Computed values

We ran DFT (PBEsol) on Ba$_2$SrMnO$_6$ (Fm-3m) and found that its magnetic moment per atom is 0.10 μB per atom.